Calculated properties

gas-phase ligand exchange Sn(N(CH3)2)4 + Zn(C2H5)2 → Sn(N(CH3)2)3(C2H5) + Zn(N(CH3)2)(C2H5) by ωB97X-D3(BJ) => length of the reacting Sn–N bond in the first reactant 2.01 Å, Sn-N Mayer BO (reacting bond, reactant 1) 0.87, Hirshfeld charge q_Sn in reactant 1 0.66 e, bond distance d(Zn–C) (reactant 2, reacting bond) 1.96 Å, BO_Mayer(Zn–C) of the reacting bond in reactant 2 0.97, Hirshfeld charge of the zinc atom in the second reactant 0.48 e